r2SCAN predicts that one added water molecule (whole or as two hydroxyls) in amorphous In-Ga oxide (In:Ga = 2:1) (charge 0, as two hydroxyls, with O bonded to Ga at 1.88 Å, Ga at 1.98 Å, and O bonded to In at 2.14 Å, In at 2.20 Å) (remark: a learned potential made the glass) has a highest harmonic vibrational frequency of the defect atoms (host fixed) of 3283 cm⁻¹ and a mean Bader charge on those oxygen atoms of -1.28 e.
LDA predicts that Ge:ZrO2 (monoclinic P21/c, 12.5% cation substitution, adjacent cation planes ⊥ polar-phase a axis filled in sequence) (Zr28Ge4O64 supercell, zero stress) has a mean static k value at fixed strain of 19.8, a minimum principal value of the static relative permittivity tensor at fixed strain of 16.3, a median principal value of the static relative permittivity tensor, constant strain of 20.5 and a largest principal static ε_r at constant strain of 22.6.
r2SCAN+rVV10 gives the clean Ru(0001) surface after uptake of 4.0 H atoms/nm² (periodic surface cell, 0.76 nm² in area) (remark: from a provisional projection) a mean hydrogen–ruthenium ICOHP for added hydrogen bound to 3 ruthenium atoms in a face-centered cubic hollow site of -1.60 eV and a H–Ru bond order ⟨ICOBI⟩ for added H with 3-fold Ru coordination in an fcc hollow of 0.23.
HSE06 gives Ga on Ti's site in rutile TiO2 in P42/mnm (charge +1, spin 1, about Cs symmetry, nucleus: Ti with 6 O at 1.84 to 2.13 Å, 2.13 Å from the atom with the most spin, mean of 2 alike) a PAW-sphere p spin population of the atom of -0.003 electrons and a d contribution to the site's PAW-sphere spin magnetisation of -0.019 electrons.
LAK predicts that LiLaSn2 in Cmcm (r2SCAN structure, axes c < a < b) has a Sharvin conductance per unit area through the (001) plane of 0.271 ×10¹⁵ S/m², a Sharvin conductance per unit area through the (100) plane of 0.281 ×10¹⁵ S/m², a Sharvin conductance per unit area through the (010) plane of 0.122 ×10¹⁵ S/m², a Sharvin conductance per unit area through the (110) plane of 0.276 ×10¹⁵ S/m², a Sharvin conductance per unit area through the (101) plane of 0.257 ×10¹⁵ S/m² and a Sharvin conductance per unit area through the (011) plane of 0.267 ×10¹⁵ S/m².
harmonic transition-state theory on optB88-vdW//rev-vdW-DF2 predicts that the elementary step CH3CH2CH2* + * → CH3CHCH2* + H* on Ir(111) (remark: the same calculation in rev-vdW-DF2 missed its lab check on barriers) has a log10 of the forward rate constant in s⁻¹ at 200 °C of 8.8, a log10 of the forward rate constant in s⁻¹ at 300 °C of 9.5, a log10 of the forward rate constant in s⁻¹ at 400 °C of 10.0 and a log10 of the reverse rate constant in s⁻¹ at 300 °C, per site at unit coverages of 6.4.
r2SCAN+rVV10 gives hydroxylated α-Al2O3(0001), with 15.3 bridging OH per nm², after replacing 0.7 OH per nm² by Cl (1.37 nm² cell) a vacuum level offset between the modified and unmodified surfaces (modified minus unmodified), referenced to the bulk-like region of the slab of 0.57 eV.
r2SCAN gives cubic molybdenum in Im-3m (under hydrostatic tension) (remark: not checked against measurements; in r2SCAN an instability sets in before the peak) a σ_ideal in hydrostatic tension (true stress, first peak) of 45.4 GPa, a mean linear engineering strain at peak stress of 16 % and an ideal-strength-to-triaxial-modulus ratio σ_id/(3B) of 0.056.
HSE06 on r2SCAN geometries gives an O atom (bonded to 2 Ga and 1 Zn at 1.82 to 1.91 Å) in a-In–Ga–Zn–O with cation ratio In:Ga:Zn = 3:1:1 (quenched sample no. 3, free of defects) (remark: such values missed their lab check; a learned potential made the glass) a ¹⁷O quadrupolar coupling constant C_Q of 4.72 MHz.
r2SCAN + T-matrix and Boltzmann transport predicts that an As substitutional on O in bromellite (beryllium oxide) (defects of charge -1 at 1×10²⁰ cm⁻³, no scattering by free electrons or holes, mean over crystal directions) (remark: this method missed its lab check on dopants that give free carriers; the defect's scattering is probably a little low; the change in the bonds probably reaches beyond the atoms calculated) has a k_L (T = 200 K) of 172 W/(m·K), a k_L (T = 400 K) of 112 W/(m·K) and a k_L (T = 600 K) of 83.4 W/(m·K).
HSE06 predicts that a F interstitial defect in tetragonal ordered Ge0.25Si0.75 in P-4m2 (ordered alloy, chemical potentials referenced to the elemental phases) (remark: a lower state may be missing; not checked against measurements) has a defect formation energy E^f for a mid-gap Fermi level of -1.78 eV, a ground-state defect charge for E_F − E_V = E_g/2 of 1 e, a formation energy (charge +1, Fermi level at VBM) of -2.25 eV and a formation energy (charge -1, Fermi level at VBM) of -1.04 eV.
CCSD(T)//ωB97X-D3(BJ) predicts that the vapor-phase elimination of atomic I from SiH2ClI to give SiH2Cl (remark: not checked against measurements) has a bond dissociation energy (BDE) at 0 K of 3.12 eV.
r2SCAN+rVV10 gives the 180° domain wall on the (21-30) plane in wurtzite Ga0.935Sc0.065N (IDB* structure, kink-kink separation 2.5 cells, kink-mediated wall motion using the existing kinks, one random occupation of 216 sites) a unit-cell edge a of a single domain of 3.198 Å and a unit-cell parameter c in the single-domain state of 5.188 Å.
LAK on r2SCAN geometries predicts that an O atom (bonded to 3 In and 1 Zn; 3.20 Å from the defect) at interstitial H (charge +1; as a hydroxyl; nearest metals In at 2.3 Å, Zn at 2.5 Å, In at 2.6 Å, In at 2.6 Å and In at 2.9 Å) in a-In-Zn-O (cation ratio In:Zn = 1:1) (remark: such values missed their lab check; a learned potential made the glass) has a ¹⁷O quadrupolar coupling constant C_Q of 2.38 MHz.
ωB97M-V//ωB97X-D3(BJ) predicts that the gas-phase dissociative ionization e⁻ + SbF → Sb + F⁺ + 2 e⁻ (remark: not checked against measurements) has an E_th (thermochemical, 0 K) of 21.60 eV.
CCSD(T)//ωB97X-D3(BJ) predicts that the electron-induced loss of a singly charged fluorine cation from gas-phase CdF2 leaving neutral CdF and 2 free electrons (remark: not checked against measurements) has an E_th (thermochemical, 0 K) of 21.76 eV.
r2SCAN predicts that polar orthorhombic (Pca21) ZrO2 with Gd on 3.12% of the cation sites and F on 1.56% of the anion sites (0 GPa, Zr31GdO63F quasirandom supercell, single configuration) (remark: not checked against measurements) has a VRH bulk modulus of 202 GPa and a G_VRH of 104 GPa.
ωB97M-V//ωB97X-D3(BJ) gives the gas-phase silylation reaction WF6 + Si2H6 → W(SiH3)F5 + SiH3F a quantum tunnelling correction factor at 100 °C from the Eckart model for the highest transition state of 1, a quantum tunnelling correction factor at 200 °C from the Eckart model for the highest transition state of 1, a quantum tunnelling correction factor at 300 °C from the Eckart model for the highest transition state of 1 and a quantum tunnelling correction factor at 400 °C from the Eckart model for the highest transition state of 1.
PBEsol + Boltzmann transport with a constant mean free path gives HfGa in Pbcm (r2SCAN structure, axes c < b < a) (remark: the same calculation in r2SCAN missed its lab check; so anisotropic that a polycrystal's value can lie far from the mean) a 295 K Hall concentration (unsigned, from the mean Hall coefficient) of 1.15 ×10²² cm⁻³ and a 295 K Hall mobility per nm of MFP of 1.90 cm2/V·s.
PBE0-D3(BJ)//ωB97X-D3(BJ) predicts that the gas-phase dissociation Bi(OMe)3 → Bi(OMe)2 + OCH3 (remark: not checked against measurements) has a bond dissociation energy (BDE) at 0 K of 2.61 eV.
r2SCAN gives the substitutional-interstitial Mn-C pair (Mn on the Cu site) in cubic copper in Fm-3m (108-site cell, d_pair = 3.08 Å, 3 host neighbors in common, CN(C–Cu) = 6) an atomic magnetic moment of manganese of 3.96 μ_B and an atomic magnetic moment of carbon of 0.00 μ_B.
ωB97M-V//ωB97X-D3(BJ) predicts that the Au⁻ + NH3 channel in DEA to Au(NH3) in the gas phase (remark: not checked against measurements; unsure, as CCSD(T) disagrees) has an E_th (thermochemical, 0 K) of -1.41 eV.
HSE06 predicts that Hf_Mo+V_Te defect complex in free-standing 2H-MoTe2 single layer (remark: such sites, shapes and spins missed their lab check) has a total spin magnetisation (q = +1) of 1 μ_B, a d(Hf–Te) to the nearest neighbour at q = +1 of 2.72 Å, a Bader charge on Hf (q = +1) of 1.68 e, a d(Hf–Te) to the nearest neighbour at q = 0 of 2.75 Å, a Bader charge on Hf (q = 0) of 1.69 e and a total spin magnetisation (q = -1) of 1 μ_B.
PBEsol on HSE06 geometries predicts that a vacancy on the N sublattice in alpha-gallium nitride (charge +2, spin 1/2, about C3v symmetry, nucleus: Ga with 4 N at 1.93 to 1.98 Å, 3.05 Å from the atom with the most spin, mean of 6 alike) (remark: this charge is never the stable one) has a C_Q(⁶⁹Ga) of 12.5 MHz and a net unpaired spin inside the atomic Voronoi polyhedron of 0.004 electrons.
r2SCAN+rVV10 gives wurtzite-type Al0.67Sc0.33N with gallium substituted on 16.7% of the cation sites ((0001) film, -3% biaxial strain, Al24Sc16Ga8N48 SQS cell, homogeneous polarization switching via the h-BN-like structure) (remark: not checked against measurements) a switching barrier E_b of 494.8 meV per formula unit and an E_reversed − E_initial (dopants fixed in place) of 1.3 meV per formula unit.
r2SCAN with HSE06 band edges predicts that a P interstitial defect in cubic yttrium oxide (growth conditions chosen to minimise the dopant's formation energy, P chemical potential -0.07 eV referenced to the element) (remark: a lower state may be missing; an unsure finite-size correction; not checked against measurements) has a formation energy (charge +5, Fermi level at VBM) of -9.94 eV, a formation energy (charge +3, Fermi level at VBM) of -5.79 eV and a defect formation energy E^f for a mid-gap Fermi level of 2.69 eV.
rev-vdW-DF2//r2SCAN+rVV10 gives the etch step *NbCl + *Cl → NbCl2(g) (the Nb is an adatom, and takes Cl from the terrace) on Nb(110) with 0.8×10¹⁴ Cl/cm² on its terrace (periodic surface cell, 1.23 nm² in area) (remark: not checked against measurements; its electronic state is in doubt) an activation energy barrier of 0.43 eV and a reverse activation barrier relative to the adsorbed products of 0.37 eV.
transition-state theory on optB88-vdW//r2SCAN+rVV10 predicts that the reaction HfCp(NMe2)3 → Hf(NMe2)3* + C5H5* (HfCp(NMe2)3 = (cyclopentadienyl)tris(dimethylamido)hafnium) on bare C54-TiSi2(001) (1.57 nm² cell, gas at 10 Pa) (remark: r2SCAN+rVV10 missed its lab check on sticking probabilities; a higher saddle may lie on the way; other bonds change too; the adsorbed molecule has a nearly broken bond; the product can fall back, so it assumes a further step that takes 1 s; the slab has a lower form; with estimated vibrations) has a base-10 logarithm of the per-site net rate in s⁻¹ at 150 °C, assuming no competing reactions of -0.6, a base-10 logarithm of the per-site net rate in s⁻¹ at 250 °C, assuming no competing reactions of -0.7, a base-10 logarithm of the per-site net rate in s⁻¹ at 350 °C, assuming no competing reactions of -1.1 and a base-10 logarithm of the per-site net rate in s⁻¹ at 450 °C, assuming no competing reactions of -3.4.
LAK ΔSCF on r2SCAN geometries predicts that an Al atom (bonded to 3 O at 1.87 to 1.97 Å and 3 W at 2.62 to 3.05 Å; 2.2 Å into the amorphous Al2O3 from the electrode's outer plane) in a stack of amorphous Al2O3 between W(110) electrodes (remark: atoms' shifts narrowly missed their lab check; one small model of the interface; the stack has a lower, rebuilt form; the shift's zero is unsure by a few tenths of an eV; the frozen core made Al's shifts 12% off in test molecules) has an Al 2p binding energy shift relative to the average in amorphous Al2O3 at 3 to 5.5 Å from the metal of -1.37 eV.
rev-vdW-DF2//r2SCAN+rVV10 predicts that the etch step (*CH2)(*O)2SiF + HF(g) + HF(g) → (*CH2)(*O)SiF2 + *OH + HF(g) (HF breaking the Si-O back bond, with a second HF as the proton's relay; CH2 in place of one of the site's O neighbours) on α-cristobalite SiO2(101) with 4.9 single silanols per nm² (1.63 nm² cell) (remark: not checked against measurements; a better way to the gas may need less) has a desorption energy of the gas-phase product of 0.51 eV.
ωB97X-D3(BJ) gives gaseous MoF(OH) (name: fluoro(hydroxo)molybdenum) a vibrational zero-point energy of 0.395 eV.
PBEsol gives Ge migration by the interstitial mechanism in bixbyite In2O3 in Ia-3 (path: the lowest for long-range travel, charge +4) (remark: depends on the cell's size; a rival form or path lies close; not checked against measurements) a lowest eigenvalue of the saddle-point elastic dipole tensor relative to the orientation-averaged ground state (positive for lattice expansion) of -19.1 eV, an intermediate principal value of the saddle-point elastic dipole tensor relative to the orientation-averaged ground state (positive = expansive) of 0.4 eV and a largest eigenvalue of ΔP_ij = P_ij(saddle) − ⟨P_ij(ground state)⟩ averaged over orientations (positive for lattice expansion) of 6.3 eV.